When the ligand transfer F* + CCl4 → Cl* + CFCl3, which hands Cl to a top Si atom (originally bonded to 3 O and 1 F) on amorphous SiO2 with 4.1×10¹⁴ F atoms/cm² (1.45 nm² supercell) is calculated with HSE06-D3(BJ)//r²SCAN+rVV10 with a ωB97M-V cluster correction (remark: r2SCAN+rVV10 missed its lab check on barriers; a higher saddle may lie on the way; one patch of a glass that a learned potential made; the saddle covers only part of the step; the saddle may be that of another motion; the surface is metastable, as it has a lower form), the reaction barrier with respect to the adsorbed reactant is 2.50 eV, the transition state energy with respect to the separated reactants is 1.94 eV, the barrier for the reverse step, starting from the adsorbed products is 1.83 eV and the highest overall barrier between any state and a later state, with the desorption step counted is 2.50 eV.
We ran rev-vdW-DF2//r²SCAN+rVV10 on the removal of one surface atom as GeF4(g) on fluorinated rutile GeO2(110), with 5.6 terminal F and 5.6 bridging F per nm², after adsorbing 0.9 HF per nm² (1.07 nm² cell) (remark: not checked against measurements; an upper bound; sensitive to the slab's thickness) and found that its removal energy at the easiest site found, with any ligands taken from the surface is 2.27 eV.
We ran DD-PBE0 on HSE06 geometries on Cu on Zn's site next to Mg on Zn's site in wurtzite ZnO (space group P63mc) (charge 0, spin 1/2, about C1 symmetry, nucleus: Mg with 4 O at 1.95 to 1.97 Å, part of the defect, 3.24 Å from the atom with the most spin) (remark: the isotropic part lacks core polarization) and found that its ²⁵Mg isotropic hyperfine coupling constant is 0.23 MHz and its anisotropic ²⁵Mg hyperfine coupling constant b (A∥ = a + 2b) is -0.13 MHz.
We ran HSE06 on Ca on Si's site in ZrSiO4 (space group I41/amd) (remark: the carriers may be the host's own; a charge may not be stable; the host's gap may be too narrow) and found that its charge-state transition level (4+/3+) referenced to the VBM is 0.39 eV and its charge-state transition level (4+/3+) under the CBM is 6.07 eV.
When the dissociation of adsorbed Ta(NH)Cl4 to adsorbed TaCl4 and NH on N-terminated ε-TaN(10-11) is calculated with harmonic transition-state theory on RPBE//rev-vdW-DF2 (remark: a bond is so stretched that an adsorbate may be little more than its pieces; the saddle has no imaginary mode on a rigid slab; the barrier may be too low, as DFT didn't follow the whole path), the log10 of the rate constant of the forward reaction in s⁻¹ at 200 °C is 4.9, the log10 of the rate constant of the forward reaction in s⁻¹ at 300 °C is 6.2 and the log10 of the rate constant of the forward reaction in s⁻¹ at 400 °C is 7.1.
We ran r²SCAN+rVV10 on the ligand transfer F* + SiHCl(CH3)2 → H* + SiFCl(CH3)2, which hands H to a top Hf atom (originally bonded to 6 F) on amorphous HfF4 (1.39 nm² cell) (remark: one site of one small amorphous model) and found that its bond distance of the new H–Hf bond in the final state is 1.83 Å.
When germanium incorporated on the aluminum sublattice complexed with silicon incorporated on the aluminum sublattice in wurtzite AlN (space group P63mc, no. 186) (charge -1, spin 1/2, about Cs symmetry, nucleus: Al with 4 N at 1.87 to 1.90 Å, 5.12 Å from the atom with the most spin, mean of 2 alike) is calculated with r²SCAN on HSE06 geometries (remark: this charge is never the stable one; the isotropic part lacks core polarization), the isotropic hyperfine parameter a for ²⁷Al is 19.2 MHz and the ²⁷Al dipolar hyperfine coupling b (A_∥ = a_iso + 2b) is 1.16 MHz.
We ran r²SCAN molecular dynamics on the recoil ejection of SiBr from the surface of Si(111) with one Si-H bond per outermost atom, of which 7.8 per nm² are converted to Si-Br (16.16 eV of recoil energy imparted along the outward normal to the entire SiBr moiety, attached via 3 Si–Si bonds with its Si lying 2.23 Å beneath the topmost atom, 1.15 nm² simulation cell, 0 K, single run) and found that its net rise of the SiBr over the first 9.69 fs is 0.52 Å, its net rise of the SiBr over the first 19.92 fs is 1.03 Å, its net rise of the SiBr over the first 30.5 fs is 1.53 Å, its net rise of the SiBr over the first 41.6 fs is 2.01 Å, its net rise of the SiBr over the first 55.24 fs is 2.56 Å and its net rise of the SiBr over the first 67.69 fs is 3.04 Å.
When lanthanum incorporated on the magnesium sublattice in cubic ordered Mg0.25Zn0.75Se (space group P-43m, no. 215) (alloy with an ordered atomic arrangement) is calculated with r2SCAN, the d_NN(La–Se) at q = +1 is 2.83 Å and the displacement of La from the lattice site in charge state +1 is 0.04 Å.
When carbon incorporated on the gallium sublattice in cubic ordered Ga0.875Al0.125As (space group F-43m, no. 216) (chemically ordered alloy, 4a site, 4 As neighbors, mean bond length 2.46 Å) is calculated with HSE06 (remark: a charge may not be stable; this method missed its lab check on levels), the emission FWHM at 300 K for hole capture in charge state 0 is 0.18 eV.
We ran r2SCAN on titanium in an interstitial position in zinc-blende GaAs (space group F-43m, no. 216) (total magnetic moment 2 μB for q = +2 and 3 μB for q = +1) (remark: such values missed their lab check) and found that its Franck–Condon energy E_FC in final charge state +2, from the ground-state geometry of initial charge state +1 is 0.10 eV, its S_HR in charge state +2, from the geometry of charge state +1 is 6.0, its effective mode energy in charge state +2, one-dimensional +2/+1 configuration coordinate is 16 meV, its Franck–Condon energy E_FC in final charge state +1, from the ground-state geometry of initial charge state +2 is 0.11 eV, its S_HR in charge state +1, from the geometry of charge state +2 is 6.0 and its effective mode energy in charge state +1, one-dimensional +2/+1 configuration coordinate is 17 meV.
When the reaction NH3(g) + C2H5* → NH2* + C2H6(g) (exchange with a surface group; the molecule's H atom bonds to the surface group's C atom, and the rest of the molecule stays on the surface) at a surface Ga atom on otherwise bare GaN(11-20) (co-adsorbed H on an adjacent N, slab supercell with 1.14 nm² surface area per side) is calculated with HSE06-D3(BJ)//r²SCAN+rVV10 (remark: not checked against measurements), the energy of adsorption before reaction, with negative values for bound states is -1.91 eV, the E_rxn (separated products vs. separated reactants) is 0.34 eV, the reaction energy ΔE, separated reactants → separated products, at the most favorable site found is -0.54 eV and the reaction energy from separated reactants to adsorbed products, before desorption is -0.13 eV.
When an O atom (bonded to 1 In and 3 Zn; 2.89 Å from the defect) at an O vacancy holding one H (charge +1; as H on metal; the missing O was bonded to 2 In and 2 Zn; nearest metals Zn at 1.7 Å, In at 2.0 Å, In at 2.6 Å, Zn at 2.8 Å and Zn at 3.0 Å) in amorphous 5:1:6 indium-gallium-zinc oxide is calculated with HSE06 on r²SCAN geometries (remark: such values missed their lab check; a learned potential made the glass), the ¹⁷O quadrupole coupling C_Q (eQV_zz/h) is 2.87 MHz.
When osmium incorporated on the titanium sublattice in antiferrodistortive SrTiO3 (charge 0, spin 1, about C1 symmetry, nucleus: O with 1 Ti at 1.89 Å, 1 Os at 2.00 Å and 3 Sr at 2.74 to 2.80 Å, 2.0 Å from the atom with the most spin) is calculated with DD-PBE0 on HSE06 geometries (remark: some of the distortion may be the host's own), the isotropic part of the ¹⁷O hyperfine tensor is 0.34 MHz, the anisotropic ¹⁷O hyperfine coupling constant b (A∥ = a + 2b) is -2.49 MHz, the quadrupolar coupling constant χ of oxygen-17 is -3.51 MHz and the atomic spin population (Voronoi partitioning) is 0.045 electrons.
When chromium diffusion via vacancies in hexagonal V2AlC (space group P63/mmc, no. 194) (on the Al sublattice, in a pair with one Al vacancy) is calculated with RPBE on r²SCAN geometries, the magnetic moment of the chromium atom in the minimum-energy configuration is 2.25 Bohr magnetons.
We ran r²SCAN+rVV10 on single scandium adatom on suspended monolayer InSe without defects (adsorbed state, 64-atom supercell of the sheet) and found that its absolute HOMO level on the vacuum scale, atom side is -4.79 eV and its ε_LUMO relative to E_vac on the atom's side is -4.06 eV.